Task: estimate the PBEsol result for Si: the Si(001) surface with 2 As and 4 H added, structure c552c2.
Answer: energy change from the start 0.58 eV